TiGeO4 (space group I41md), compare: mixture by RPBE against the same mixture relaxed again => RPBE reaction energy for formation from the competing phases 60 meV atom⁻¹
iron copper germanide (Fe2CuGe2) (space group Pmma), compare: mixture by RPBE against the same mixture relaxed again => RPBE reaction energy for formation from the competing phases -20 meV atom⁻¹
zirconium germanide (Zr2Ge) (space group I4/mcm), compare: mixture by RPBE against the same mixture relaxed again => RPBE reaction energy for formation from the competing phases -18 meV atom⁻¹
cubic antiperovskite K3OBr, compare: mixture by RPBE against the same mixture relaxed again => RPBE reaction energy for formation from the competing phases -6 meV atom⁻¹
Ti-Co-Pt compound TiCoPt (space group Cmcm), compare: mixture by RPBE against the same mixture relaxed again => RPBE reaction energy for formation from the competing phases -5 meV atom⁻¹
full-Heusler Ni2TiIn, compare: mixture by RPBE against the same mixture relaxed again => RPBE reaction energy for formation from the competing phases 26 meV atom⁻¹
MoRhP (space group Pnma), compare: mixture by RPBE against the same mixture relaxed again => RPBE reaction energy for formation from the competing phases 9 meV atom⁻¹
hafnium cobalt boride (HfCo2B2) (space group I4/mmm), compare: mixture by RPBE against the same mixture relaxed again => RPBE reaction energy for formation from the competing phases -60 meV atom⁻¹
YAM (space group P21/c), compare: mixture by RPBE against the same mixture relaxed again => RPBE reaction energy for formation from the competing phases -27 meV atom⁻¹
ZrTi5N6 (space group C2/m), compare: mixture by RPBE against the same mixture relaxed again => RPBE reaction energy for formation from the competing phases 31 meV atom⁻¹
yttrium nickel carbide (YNiC) (space group P42/mmc), compare: mixture by RPBE against the same mixture relaxed again => RPBE reaction energy for formation from the competing phases -34 meV atom⁻¹
antiperovskite Sc3InN, compare: mixture by RPBE against the same mixture relaxed again => RPBE reaction energy for formation from the competing phases -116 meV atom⁻¹